Relaxed structures from a DFT study of these cases:
- C on O's site with added H near the interface of amorphous Al2O3 on β-Ga2O3(-201)
- C on O's site near the interface of amorphous Al2O3 on β-Ga2O3(-201)

They can include metastable forms and reference structures, such as a clean host or a free molecule. Learned potentials proposed many of the starting structures, and made any amorphous part.

A periodic cell (Al48CGa60O161, charge +6), relaxed in r2SCAN:
270
Lattice="10.5862 0 0 0.3246 10.5813 0 0 0 25.3893" pbc="T T T"
Al 0.554 9.894 0.018
Ga 6.044 8.614 0.13
Ga 3.77 6.607 0.233
Ga 9.98 2.216 0.318
Ga 7.911 0.087 0.405
Ga 1.804 4.194 0.373
O 3.47 4.812 0.833
O 5.521 6.898 0.826
O 1.089 2.635 1.038
O 7.695 9.013 1.02
O 0.505 5.449 1.074
O 8.468 6.056 1.148
O 4.85 9.913 1.094
O 9.674 0.431 1.155
O 3.959 1.865 1.244
O 6.27 3.971 1.176
O 6.746 1.378 1.268
O 2.683 7.645 1.276
O 10.548 8.457 1.317
O 1.928 10.396 1.303
O 8.845 3.321 1.363
Ga 6.523 5.821 2.022
Ga 4.408 3.711 2.076
Ga 3.27 9.239 2.142
Ga 2.149 1.564 2.204
Ga 1.097 7.136 2.2
Ga 8.764 7.979 2.187
Ga 5.131 0.744 2.414
Ga 7.329 2.845 2.483
Ga 9.421 4.903 2.463
Ga 0.313 10.073 2.61
O 2.835 3.158 3.19
O 5.003 5.252 3.163
O 9.94 6.675 3.245
O 7.198 7.305 3.167
O 3.384 0.348 3.294
O 5.565 2.473 3.332
O 7.719 4.579 3.357
O 2.102 6.016 3.427
O 4.332 8.173 3.419
O 1.551 8.798 3.386
O 0.69 1.036 3.479
O 9.319 9.417 3.485
O 6.494 10.228 3.547
O 8.356 1.746 3.645
O 10.549 3.897 3.557
Ga 3.823 6.472 3.882
Ga 1.692 4.33 3.996
Ga 6.044 8.486 3.969
Ga 10.064 2.224 4.106
Ga 7.839 0.072 4.152
Ga 3.212 0.521 5.118
Ga 5.381 2.639 5.145
Ga 9.758 6.877 5.085
Ga 7.561 4.759 5.176
Ga 1.401 8.944 5.196
O 4.882 0.993 5.807
O 7.032 3.105 5.834
O 9.242 5.227 5.755
O 3.655 6.625 5.822
O 0.819 7.308 5.77
O 3.047 9.471 5.798
O 2.055 1.714 5.915
O 1.475 4.502 5.888
O 6.419 5.985 5.886
O 8.612 8.044 5.946
O 5.872 8.706 5.883
O 7.636 0.297 6.038
O 9.865 2.39 5.967
O 4.268 3.796 6.023
O 10.804 10.147 5.964
Ga 4.839 5.457 6.831
Ga 0.528 1.123 6.892
Ga 8.143 2.049 6.948
Ga 2.602 3.276 6.881
Ga 10.277 4.155 6.939
Ga 1.89 6.237 6.888
Ga 7.067 7.458 6.921
Ga 4.088 8.355 6.899
Ga 9.254 9.552 6.927
Ga 6.234 10.378 6.879
O 9.313 0.755 7.909
O 0.858 2.899 7.949
O 3.088 5.041 7.926
O 5.286 7.167 7.923
O 0.365 5.644 8.033
O 2.545 7.754 7.971
O 7.473 9.238 7.985
O 4.736 9.903 8.005
O 8.733 3.539 8.055
O 3.548 2.221 8.196
O 5.874 4.513 8.191
O 1.498 0.096 8.281
O 6.516 1.602 8.312
O 8.074 6.435 8.271
O 10.246 8.554 8.279
Ga 5.154 2.919 8.484
Ga 3.227 0.503 8.735
Ga 1.4 8.94 8.745
Ga 7.589 4.755 8.804
Ga 9.79 6.842 8.793
Ga 9.451 0.74 9.673
Ga 2.852 5.271 9.738
Ga 0.688 3.147 9.765
Ga 5.117 7.24 9.752
Ga 7.42 9.19 9.816
Ga 6.53 1.512 10.214
O 2.373 3.592 10.336
O 4.548 5.624 10.387
O 6.795 7.607 10.444
O 0.338 1.444 10.465
O 5.202 2.797 10.497
O 3.942 8.44 10.52
O 9.025 9.844 10.459
O 10.124 4.337 10.584
O 1.735 6.426 10.638
O 1.232 9.169 10.634
O 6.267 10.431 10.648
O 3.262 0.705 10.681
O 7.337 4.683 10.722
O 9.575 7.046 10.697
O 8.274 1.872 10.753
Ga 3.397 2.548 11.501
Ga 4.632 9.856 11.512
Ga 5.568 4.597 11.616
Ga 2.408 7.924 11.621
Ga 1.373 0.315 11.656
Ga 8.707 3.859 11.726
Ga 0.196 5.857 11.659
Ga 10.062 8.757 11.688
Ga 7.789 6.752 11.84
Ga 9.012 1.101 12.399
O 1.987 1.88 12.619
O 4.055 3.978 12.586
O 2.859 9.654 12.635
O 10.59 10.415 12.591
O 6.214 6.057 12.701
O 8.405 8.377 12.658
O 6.796 2.884 12.764
O 1.169 4.703 12.778
O 8.972 5.501 12.809
O 0.602 7.611 12.799
O 5.598 8.936 12.829
O 9.605 2.723 12.926
O 3.394 6.907 12.901
C 6.414 1.754 13.126
O 7.336 0.741 13.186
O 5.212 1.395 13.338
Ga 2.838 5.215 13.293
Ga 0.777 3.028 13.427
Ga 5.079 7.28 13.522
Ga 7.217 9.402 13.582
Al 2.793 9.786 14.406
Al 0.45 7.726 14.613
Al 8.97 5.616 14.678
O 1.302 0.361 15.047
O 4.376 10.208 14.973
O 2.654 5.151 15.101
O 10.635 6.087 15.141
Al 4.775 1.246 15.244
O 0.708 3.054 15.25
O 2.031 8.371 15.188
O 8.529 4.036 15.319
O 7.89 6.907 15.268
O 5.124 7.504 15.348
O 9.885 8.963 15.348
O 7.037 9.468 15.351
O 3.462 2.419 15.49
O 6.313 2.089 15.6
O 5.504 4.813 15.555
Al 3.88 4.148 15.883
Al 1.787 1.813 16.032
Al 10.818 10.308 16.041
Al 6.35 6.439 16.128
Al 5.371 9.143 16.211
Al 6.863 3.765 16.262
Al 9.67 3.039 16.372
Al 1.318 5.296 16.407
Al 8.329 8.507 16.426
O 10.41 1.357 16.841
O 5.167 0.398 17.035
Al 2.265 8.366 17.022
Al 6.84 1.186 17.076
O 8.026 2.661 17.307
O 10.633 4.269 17.318
O 7.182 5.356 17.275
O 1.45 6.843 17.331
O 3.82 9.112 17.335
O 8.333 10.38 17.318
O 2.967 4.38 17.392
O 6.599 8.074 17.388
O 0.954 9.532 17.484
O 2.268 1.145 17.629
O 9.299 7.352 17.716
O 5.613 3.428 17.912
Al 3.686 0.174 18.084
Al 8.364 5.98 18.383
Al 0.643 0.546 18.453
Al 4.14 4.095 18.66
Al 0.351 7.431 18.733
Al 8.116 0.231 19.041
Al 7.156 3.328 18.965
O 6.808 1.492 19.149
Al 10.389 4.148 19.06
O 8.634 4.345 19.193
Al 6.686 8.187 19.214
O 9.666 0.845 19.47
O 4.402 5.544 19.61
O 0.192 5.804 19.612
O 2.195 7.837 19.616
O 4.36 0.368 19.723
O 0.692 2.855 19.817
O 7.56 6.724 19.769
O 4.989 8.283 19.757
O 3.685 2.901 19.917
O 7.799 9.417 19.87
O 1.389 0.07 19.958
O 10.394 8.566 19.988
Al 3.692 7.083 20.143
Al 5.259 1.901 20.241
O 6.165 3.629 20.529
Al 2.154 3.043 20.791
Al 1.388 9.043 20.863
Al 4.47 9.617 20.858
Al 0.189 1.211 20.975
Al 9.185 9.264 21.146
Al 5.246 5.19 21.218
Al 0.479 5.787 21.363
Al 8.117 6.327 21.438
O 1.856 4.64 21.614
O 4.203 6.695 21.821
O 3.008 9.321 21.829
O 5.583 1.445 21.945
O 1.735 1.796 21.937
O 9.411 5.122 21.87
O 10.684 10.19 21.885
O 1.023 7.299 22.038
O 6.531 6.094 22.092
O 8.772 7.82 22.084
O 5.667 9.226 22.086
O 9.605 2.116 22.167
O 8.266 10.47 22.266
O 4.466 4.162 22.501
Al 6.609 10.555 22.749
Al 5.584 7.528 22.849
Al 5.743 2.982 22.878
Al 9.035 3.627 22.905
Al 2.881 4.723 23.094
Al 9.356 0.584 23.223
O 7.316 3.615 23.462
Al 3.201 9.344 23.618
Al 1.876 1.682 23.684
Al 1.115 7.293 23.777
Al 8.725 8.119 23.847
O 6.996 7.842 24.029
O 3.177 0.476 24.1
O 2.259 3.376 24.096
O 2.369 6.055 24.186
O 4.377 8.09 24.201
O 0.346 0.974 24.318
O 10.013 6.919 24.299
O 1.623 8.888 24.296
O 9.89 4.009 24.425
O 9.507 9.642 24.385
O 5.394 2.349 24.472
O 6.321 10.432 24.497
O 8.357 1.591 24.637
Al 4.593 0.89 25.175
Al 6.963 2.818 25.209
Al 9.689 5.527 25.319

A periodic cell (Al48CGa60O161, charge +5, net moment 1 μB), relaxed in r2SCAN:
270
Lattice="10.5862 0 0 0.3246 10.5813 0 0 0 25.3893" pbc="T T T"
Al 0.523 9.907 0.007
Ga 6.019 8.637 0.141
Ga 3.738 6.618 0.229
Ga 9.946 2.225 0.312
Ga 7.88 0.107 0.395
Ga 1.76 4.205 0.383
O 3.434 4.823 0.822
O 5.493 6.91 0.812
O 1.048 2.645 1.043
O 7.665 9.04 1.031
O 9.644 0.444 1.146
O 0.467 5.468 1.069
O 8.434 6.071 1.145
O 4.824 9.928 1.096
O 3.936 1.882 1.23
O 6.239 3.989 1.171
O 6.717 1.397 1.257
O 8.812 3.339 1.347
O 2.651 7.663 1.267
O 10.517 8.472 1.307
O 1.898 10.407 1.294
Ga 6.492 5.835 2.018
Ga 4.381 3.725 2.066
Ga 3.244 9.255 2.138
Ga 2.12 1.575 2.201
Ga 1.067 7.156 2.201
Ga 8.732 7.997 2.187
Ga 5.107 0.757 2.406
Ga 7.303 2.854 2.477
Ga 9.39 4.915 2.461
Ga 10.867 10.089 2.603
O 4.97 5.268 3.146
O 2.803 3.175 3.169
O 9.908 6.69 3.241
O 7.164 7.322 3.158
O 3.355 0.365 3.286
O 5.539 2.485 3.328
O 7.691 4.585 3.357
O 2.076 6.026 3.41
O 4.307 8.185 3.406
O 1.516 8.816 3.385
O 0.659 1.048 3.473
O 9.291 9.433 3.483
O 6.473 10.245 3.546
O 8.334 1.753 3.638
O 10.519 3.901 3.55
Ga 3.795 6.485 3.879
Ga 1.663 4.342 3.988
Ga 6.015 8.504 3.969
Ga 10.038 2.231 4.125
Ga 7.815 0.085 4.17
Ga 3.181 0.531 5.116
Ga 5.368 2.638 5.147
Ga 9.729 6.893 5.087
Ga 7.543 4.75 5.184
Ga 1.36 8.968 5.202
O 9.225 5.233 5.741
O 0.8 7.315 5.749
O 4.858 0.993 5.798
O 7.019 3.094 5.842
O 3.634 6.629 5.809
O 3.024 9.471 5.775
O 2.018 1.719 5.904
O 1.457 4.51 5.872
O 6.398 5.985 5.873
O 8.588 8.067 5.941
O 5.847 8.717 5.876
O 9.834 2.39 5.983
O 4.242 3.809 5.988
O 10.766 10.168 5.984
O 7.618 0.309 6.055
Ga 4.817 5.456 6.821
Ga 0.494 1.136 6.933
Ga 2.587 3.279 6.86
Ga 10.253 4.158 6.935
Ga 1.87 6.244 6.88
Ga 7.044 7.467 6.907
Ga 4.062 8.362 6.89
Ga 6.21 10.398 6.899
Ga 8.118 2.042 7.002
Ga 9.222 9.577 6.969
O 0.854 2.91 7.932
O 3.075 5.042 7.914
O 5.262 7.162 7.906
O 2.519 7.762 7.948
O 9.28 0.774 8.001
O 8.709 3.564 8.047
O 0.347 5.644 8.006
O 7.44 9.233 7.98
O 4.712 9.898 7.999
O 1.504 0.089 8.245
O 3.538 2.225 8.17
O 5.856 4.505 8.178
O 8.051 6.438 8.247
O 10.229 8.536 8.25
O 6.464 1.577 8.325
Ga 5.138 2.915 8.505
Ga 3.215 0.51 8.726
Ga 1.37 8.951 8.722
Ga 7.563 4.768 8.807
Ga 9.771 6.833 8.767
Ga 2.859 5.248 9.737
Ga 5.112 7.229 9.739
Ga 9.335 0.827 9.826
Ga 0.717 3.113 9.754
Ga 7.404 9.184 9.812
Ga 6.476 1.518 10.278
O 2.395 3.566 10.33
O 0.359 1.42 10.411
O 4.555 5.611 10.379
O 6.785 7.594 10.432
O 9.005 9.812 10.436
O 5.172 2.824 10.517
O 3.935 8.415 10.513
O 10.137 4.284 10.565
O 1.73 6.386 10.625
O 1.22 9.14 10.597
O 3.265 0.702 10.654
O 8.16 1.999 10.728
O 7.353 4.728 10.73
O 9.57 7 10.658
O 6.254 10.419 10.659
Ga 3.408 2.539 11.528
Ga 4.602 9.848 11.492
Ga 1.339 0.31 11.612
Ga 8.708 3.681 11.631
Ga 5.566 4.601 11.635
Ga 10.759 5.804 11.642
Ga 2.381 7.899 11.598
Ga 10.051 8.74 11.641
Ga 7.808 6.643 11.767
O 1.996 1.848 12.607
O 4.032 4.008 12.605
O 8.436 8.259 12.641
O 2.841 9.645 12.584
O 10.647 10.334 12.579
O 6.218 6.061 12.702
O 0.613 7.566 12.742
O 1.172 4.678 12.773
O 8.989 5.421 12.777
O 5.638 8.986 12.802
O 9.607 2.606 12.867
O 3.402 6.91 12.894
O 6.677 3.104 12.961
Ga 9.056 0.883 13.239
O 5.069 1.545 13.294
Ga 2.818 5.231 13.317
Ga 0.763 2.991 13.377
Ga 7.328 9.478 13.408
Ga 5.1 7.327 13.452
C 6.042 2.3 13.658
Al 2.677 9.803 14.348
Al 0.463 7.717 14.544
Al 8.958 5.599 14.62
O 4.282 10.158 14.893
O 6.278 2.13 14.991
O 1.224 0.352 15.067
O 9.006 0.974 15.076
O 2.626 5.157 15.137
O 10.623 6.082 15.084
O 2.049 8.327 15.107
Al 4.624 1.161 15.228
O 0.679 3.013 15.191
O 7.017 9.895 15.17
O 7.94 6.945 15.26
O 5.238 7.558 15.274
O 9.918 8.852 15.341
O 8.488 4.085 15.372
O 3.43 2.427 15.502
O 5.511 4.772 15.668
Al 3.843 4.153 15.92
Al 10.574 10.43 16.023
Al 7.47 0.784 16.076
Al 1.719 1.784 16.087
Al 6.396 6.472 16.105
Al 5.38 9.194 16.12
Al 9.642 2.897 16.208
Al 1.21 5.343 16.337
Al 6.915 3.831 16.482
Al 8.556 8.316 16.498
O 5.216 0.461 16.855
Al 2.243 8.419 16.921
O 10.581 1.46 16.998
O 7.918 2.338 16.997
O 10.599 4.253 17.232
O 8.61 10.194 17.211
O 7.233 5.452 17.292
O 1.483 6.855 17.298
O 6.691 8.151 17.289
O 3.856 9.097 17.275
O 0.93 9.551 17.413
O 3.051 4.326 17.465
O 2.364 1.099 17.629
O 9.389 7.251 17.737
Al 3.796 0.168 17.991
O 5.778 3.502 18.058
Al 0.691 0.505 18.436
Al 8.452 5.905 18.432
Al 4.216 4.072 18.712
Al 0.431 7.402 18.744
Al 8.049 0.334 18.89
Al 10.42 4.053 18.963
O 8.634 4.186 19.103
Al 6.718 8.18 19.145
Al 7.109 3.284 19.279
O 9.636 0.793 19.448
O 6.869 1.547 19.481
O 10.732 5.732 19.565
O 2.183 7.786 19.635
O 4.396 0.297 19.666
O 4.42 5.512 19.677
O 5.013 8.238 19.71
O 7.801 9.453 19.738
O 0.722 2.812 19.788
O 7.596 6.708 19.752
O 1.375 0.046 19.969
O 3.742 2.858 19.956
O 10.4 8.529 19.975
Al 3.701 7.06 20.126
Al 5.234 1.781 20.293
Al 2.17 3.014 20.781
O 6.17 3.679 20.787
Al 4.463 9.565 20.82
Al 0.161 1.202 20.937
Al 1.367 9.029 20.866
Al 9.157 9.328 21.047
Al 5.214 5.243 21.312
Al 0.453 5.754 21.325
Al 8.102 6.381 21.451
O 1.837 4.618 21.597
O 9.37 5.139 21.844
O 4.193 6.753 21.824
O 3 9.313 21.814
O 1.718 1.785 21.93
O 10.652 10.196 21.868
O 5.479 1.422 22.003
O 0.99 7.264 22.019
O 8.746 7.891 22.043
O 9.588 2.138 22.147
O 6.524 6.158 22.119
O 5.66 9.231 22.06
O 8.23 10.497 22.237
O 4.426 4.222 22.578
Al 5.741 3.024 22.821
Al 6.582 10.562 22.751
Al 9.014 3.644 22.899
Al 5.569 7.571 22.862
Al 2.818 4.714 23.114
Al 9.325 0.598 23.197
O 7.305 3.646 23.473
Al 3.174 9.356 23.606
Al 1.843 1.681 23.675
Al 1.075 7.297 23.757
Al 8.704 8.162 23.808
O 6.981 7.888 24.032
O 3.147 0.485 24.099
O 2.198 3.374 24.105
O 2.325 6.066 24.183
O 4.354 8.116 24.202
O 0.315 0.982 24.308
O 9.968 6.942 24.278
O 1.587 8.896 24.27
O 5.379 2.38 24.441
O 9.873 4.04 24.412
O 9.477 9.669 24.374
O 6.294 10.448 24.498
O 8.332 1.609 24.625
Al 4.575 0.929 25.152
Al 6.934 2.848 25.191
Al 9.652 5.553 25.31

A periodic cell (Al48CGa60O161, charge +4), relaxed in r2SCAN:
270
Lattice="10.5862 0 0 0.3246 10.5813 0 0 0 25.3893" pbc="T T T"
Al 0.521 9.921 0.01
Ga 3.736 6.633 0.231
Ga 6.017 8.656 0.152
Ga 9.945 2.239 0.314
Ga 7.88 0.124 0.398
Ga 1.757 4.221 0.381
O 3.433 4.836 0.816
O 5.493 6.923 0.81
O 1.05 2.657 1.036
O 7.666 9.057 1.033
O 9.645 0.459 1.147
O 0.467 5.484 1.068
O 8.433 6.085 1.146
O 4.822 9.94 1.099
O 3.937 1.897 1.226
O 6.237 4.003 1.171
O 6.714 1.413 1.254
O 8.809 3.354 1.344
O 2.648 7.677 1.267
O 10.516 8.485 1.308
O 1.897 10.419 1.293
Ga 6.49 5.849 2.023
Ga 4.379 3.738 2.066
Ga 3.242 9.267 2.145
Ga 2.117 1.588 2.202
Ga 1.066 7.169 2.207
Ga 8.73 8.012 2.193
Ga 5.104 0.768 2.407
Ga 7.301 2.867 2.478
Ga 9.387 4.928 2.465
Ga 10.866 10.101 2.607
O 4.966 5.281 3.142
O 2.799 3.189 3.161
O 9.908 6.701 3.242
O 7.16 7.337 3.155
O 3.352 0.377 3.286
O 5.536 2.496 3.326
O 7.689 4.598 3.357
O 2.079 6.033 3.406
O 4.309 8.191 3.405
O 1.516 8.826 3.386
O 0.656 1.063 3.466
O 10.522 3.908 3.542
O 9.288 9.448 3.478
O 6.474 10.252 3.538
O 8.337 1.76 3.628
Ga 3.795 6.494 3.892
Ga 1.663 4.351 3.996
Ga 6.013 8.516 3.983
Ga 10.037 2.242 4.131
Ga 7.812 0.096 4.175
Ga 3.184 0.533 5.124
Ga 9.734 6.893 5.095
Ga 5.367 2.644 5.151
Ga 7.545 4.754 5.191
Ga 1.364 8.966 5.208
O 9.234 5.228 5.731
O 0.812 7.308 5.74
O 4.865 0.991 5.784
O 7.025 3.091 5.824
O 3.636 6.63 5.814
O 3.034 9.466 5.763
O 2.014 1.721 5.896
O 1.459 4.511 5.874
O 6.398 5.992 5.868
O 8.59 8.069 5.932
O 5.85 8.726 5.881
O 9.837 2.392 5.984
O 4.234 3.819 5.972
O 10.768 10.17 5.973
O 7.622 0.31 6.052
Ga 4.819 5.456 6.827
Ga 0.495 1.134 6.939
Ga 2.587 3.277 6.864
Ga 10.251 4.158 6.948
Ga 1.871 6.245 6.896
Ga 7.046 7.473 6.911
Ga 4.066 8.369 6.902
Ga 6.214 10.42 6.926
Ga 8.113 2.043 7.008
Ga 9.226 9.577 6.97
O 0.858 2.907 7.937
O 3.077 5.035 7.924
O 5.264 7.16 7.909
O 2.519 7.766 7.945
O 9.289 0.768 7.992
O 8.702 3.572 8.03
O 0.346 5.647 8
O 7.447 9.227 7.976
O 4.704 9.902 7.993
O 3.545 2.21 8.149
O 1.514 0.078 8.234
O 5.866 4.489 8.157
O 8.059 6.43 8.234
O 10.241 8.524 8.231
O 6.453 1.559 8.28
Ga 5.133 2.913 8.522
Ga 1.372 8.948 8.741
Ga 3.215 0.509 8.755
Ga 7.562 4.767 8.822
Ga 9.773 6.832 8.78
Ga 5.123 7.218 9.748
Ga 9.348 0.808 9.826
Ga 0.742 3.085 9.77
Ga 2.879 5.213 9.76
Ga 7.418 9.162 9.816
Ga 6.485 1.498 10.257
O 2.426 3.525 10.337
O 0.378 1.387 10.397
O 4.582 5.587 10.367
O 6.802 7.569 10.423
O 9.026 9.784 10.412
O 5.184 2.807 10.496
O 3.949 8.401 10.524
O 8.166 2.02 10.629
O 10.155 4.257 10.568
O 1.752 6.356 10.641
O 1.228 9.118 10.605
O 6.243 10.403 10.593
O 3.282 0.689 10.666
O 7.359 4.712 10.73
O 9.588 6.976 10.658
Ga 4.618 9.841 11.504
Ga 3.431 2.503 11.58
Ga 8.713 3.651 11.622
Ga 0.178 5.782 11.649
Ga 2.39 7.884 11.609
Ga 1.305 0.287 11.659
Ga 5.579 4.591 11.651
Ga 10.038 8.737 11.684
Ga 7.822 6.65 11.801
O 1.978 1.83 12.615
O 4.021 4.027 12.597
O 8.438 8.229 12.65
O 2.849 9.63 12.593
O 10.638 10.329 12.602
O 6.226 6.056 12.706
O 0.628 7.543 12.744
O 9.554 2.533 12.847
O 1.163 4.649 12.788
O 8.992 5.384 12.778
O 5.695 9.022 12.8
O 6.621 3.064 12.908
O 3.428 6.908 12.904
Ga 8.873 0.796 13.217
O 4.932 1.576 13.184
Ga 2.807 5.234 13.326
Ga 7.421 9.66 13.33
Ga 0.703 2.946 13.357
Ga 5.143 7.365 13.44
C 5.97 2.233 13.564
Al 2.694 9.775 14.354
Al 0.448 7.716 14.536
Al 8.943 5.571 14.618
O 6.245 1.961 14.867
O 4.314 10.125 14.878
O 1.259 0.32 15.102
O 9.054 1.016 15.112
O 10.605 6.081 15.073
O 2.047 8.303 15.103
Al 4.595 1.141 15.233
O 0.657 2.97 15.174
O 2.613 5.138 15.154
O 7.101 9.734 15.241
O 7.924 6.903 15.256
O 5.223 7.516 15.277
O 9.92 8.859 15.329
O 8.47 4.06 15.383
O 3.418 2.413 15.511
O 5.52 4.708 15.7
Al 3.834 4.135 15.934
Al 7.479 0.733 16.044
Al 10.581 10.424 16.017
Al 1.711 1.774 16.098
Al 9.602 2.792 16.132
Al 6.39 6.441 16.1
Al 5.423 9.16 16.105
Al 1.167 5.347 16.314
Al 8.482 8.361 16.419
Al 6.935 3.832 16.553
O 5.213 0.449 16.846
Al 2.251 8.396 16.909
O 10.597 1.443 17.024
O 7.865 2.294 16.974
O 10.598 4.24 17.206
O 8.62 10.195 17.228
O 7.232 5.46 17.314
O 1.473 6.843 17.294
O 6.663 8.129 17.304
O 3.861 9.073 17.261
O 0.928 9.513 17.435
O 3.085 4.299 17.494
O 2.37 1.077 17.638
O 9.359 7.291 17.705
Al 3.8 0.138 17.971
O 5.812 3.518 18.136
Al 0.695 0.482 18.437
Al 8.472 5.927 18.427
Al 4.239 4.075 18.739
Al 0.391 7.451 18.693
Al 8.042 0.353 18.879
Al 10.421 4.056 18.93
O 8.637 4.187 19.102
Al 6.721 8.181 19.14
Al 7.12 3.307 19.366
O 9.627 0.795 19.462
O 6.875 1.563 19.526
O 10.698 5.758 19.535
O 2.183 7.796 19.64
O 4.389 0.279 19.656
O 4.422 5.514 19.707
O 5.016 8.233 19.721
O 7.785 9.471 19.741
O 0.72 2.833 19.79
O 7.606 6.717 19.758
O 1.369 0.052 19.981
O 3.758 2.86 19.984
O 10.39 8.543 19.975
Al 3.695 7.065 20.13
Al 5.218 1.748 20.285
Al 2.168 3.029 20.778
Al 4.455 9.558 20.821
Al 0.157 1.214 20.933
O 6.203 3.721 20.867
Al 1.36 9.028 20.866
Al 9.148 9.355 21.04
Al 5.216 5.274 21.341
Al 0.447 5.778 21.291
Al 8.103 6.405 21.453
O 1.836 4.642 21.583
O 9.372 5.162 21.843
O 4.188 6.778 21.838
O 2.993 9.324 21.821
O 1.713 1.803 21.929
O 10.643 10.212 21.873
O 5.467 1.436 22.001
O 0.982 7.279 22.013
O 8.743 7.918 22.045
O 9.585 2.158 22.149
O 6.526 6.196 22.134
O 5.652 9.252 22.068
O 8.223 10.518 22.243
O 4.424 4.252 22.599
Al 6.251 0.001 22.754
Al 5.754 3.052 22.799
Al 9.02 3.668 22.901
Al 5.567 7.598 22.872
Al 2.809 4.735 23.108
Al 9.322 0.615 23.196
O 7.314 3.672 23.486
Al 3.169 9.373 23.61
Al 1.839 1.699 23.673
Al 1.068 7.312 23.75
Al 8.7 8.185 23.808
O 6.979 7.915 24.04
O 3.143 0.503 24.101
O 2.189 3.394 24.099
O 2.316 6.084 24.181
O 4.349 8.136 24.21
O 0.314 0.997 24.308
O 9.962 6.96 24.278
O 1.581 8.909 24.27
O 5.386 2.398 24.426
O 9.879 4.06 24.413
O 9.475 9.687 24.378
O 6.289 10.467 24.501
O 8.333 1.624 24.626
Al 4.577 0.954 25.146
Al 6.933 2.868 25.187
Al 9.652 5.572 25.312
